At the PET-OMat-S (machine-learned potential) level, Cu2Hf(11-20) (P6/mmm, no. 191) (6.3-Å-thick slab) shows a surface energy of 1.77 J/m2.
At the PBEsol level, Pt2NbMg(110) (P4/mmm, no. 123) (4.0-Å-thick slab) shows a surface energy of 2.10 J/m2.
According to r²SCAN, AuRb3I2(100) (I4/mmm, no. 139) (10.2-Å-thick slab) has a surface energy of 0.19 J/m2.
According to r²SCAN-L, Zn3Pd(100) (I4/mmm, no. 139) (9.2-Å-thick slab) (remark: doubtful: it includes the strain energy of another functional's geometry) has a surface energy of 1.25 J/m2.
According to HSE06, Nb4BSi(101) (P4/mcc, no. 124) (7.6-Å-thick slab) (remark: doubtful: it includes the strain energy of another functional's geometry) has a surface energy of 2.91 J/m2.
At the PBEsol level, ZrY5N6(010) (C2/m, no. 12) (5.1-Å-thick slab) shows a surface energy of 2.48 J/m2.
According to PBEsol, BiMgBaH(100) (P4/nmm, no. 129) (4.7-Å-thick slab) has a surface energy of 0.61 J/m2.
At the BEEF-vdW level, the (100) surface of Cs5H4Br (C2/m) (13.2 Å film) (remark: doubtful: it includes the strain energy of another functional's geometry) shows a surface energy of 0.21 J/m2.
In experiments on TiO2 (brookite, Pbca), the mean surface energy is 1 J/m² (calorimetry). At the SevenNet-l3i5 (machine-learned potential) level, the (010) surface of brookite TiO2 (Pbca) (4.6 Å film) shows a surface energy of 0.58 J/m2.
According to r²SCAN, the (110) surface of BaScAgS2Se (Cmcm) (11.5 Å film) has a surface energy of 0.46 J/m2.
According to HISS, the (110) surface of TaRuCoGa (F-43m) (6.4 Å film) (remark: doubtful: it includes the strain energy of another functional's geometry) has a surface energy of 2.58 J/m2.
At the N12 level, the (110) surface of HfZrO4 (I41/amd) (5.3 Å film) (remark: doubtful: it includes the strain energy of another functional's geometry) shows a surface energy of 1.71 J/m2.
At the r²SCAN level, Ga3PAs2(100) (C2, no. 5) (11.8-Å-thick slab) shows a surface energy of 0.80 J/m2.
At the HSE06 level, InBaLiCl6(11-20) (P312, no. 149) (9.9-Å-thick slab) shows a surface energy of 0.23 J/m2.
At the r²SCAN level, Hg4CdSe2Te3(100) (I-4m2, no. 119) (6.8-Å-thick slab) shows a surface energy of 0.20 J/m2.
According to PBEsol, InNi3(311) (Pm-3m, no. 221) (6.7-Å-thick slab) has a surface energy of 1.93 J/m2.